Formula; Symmetry; System; Method; Remark; Result
triclinic C₈H₂₀Cu₂I₂N₄S₄; P1̄; at 0.5 GPa; r2SCAN+D4+SOC; -; theoretical direct band gap 2.160 eV
rhombohedral CuCo₃TaTi; R3m; -; RPA@PBEsol; doubtful: it includes the strain energy of another functional's geometry; heat of formation -0.1 eV atom⁻¹